Calculated properties

## monoclinic HfO$_2$ (space group P2$_1$/c, No. 14), Ni at an interstitial site (Ni$_\text{i}$), charge +1, spin 1/2, about Ci symmetry, nucleus: Ni with 4 O at 1.98 to 1.99 Å and 2 Hf at 2.47 to 2.48 Å, part of the defect and with the most spin
PBEsol on HSE06 geometries results
remark: transition-metal guests' couplings missed their lab check; much of the isotropic part may be the PAW potential's error; the orbital term is left out, and may be large
Fermi contact term for ⁶¹Ni: 90.8 MHz

## β-Ga$_2$O$_3$ (space group C2/m, No. 12), Ni on the Ga site (NiGa), charge -1, spin 1, on the Ga site with 6 O at a mean 2.00 Å, about Cs symmetry, nucleus: Ni with 6 O at 2.01 to 2.14 Å, part of the defect and with the most spin
DD-PBE0 on HSE06 geometries results
remark: transition-metal guests' couplings missed their lab check; much of the isotropic part may be the PAW potential's error; the orbital term is left out, and may be large
Fermi contact term for ⁶¹Ni: 74.0 MHz

## 4H-SiC (space group P63mc), Ni on Si's site, 4H polytype, charge +1, spin 1/2, on the hexagonal site of Si, about Cs symmetry, nucleus: Ni with 4 C at 1.92 to 1.94 Å, part of the defect and with the most spin
HSE06 results
remark: transition-metal guests' couplings missed their lab check; much of the isotropic part may be the PAW potential's error; the orbital term is left out, and may be large
Fermi contact term for ⁶¹Ni: 34.3 MHz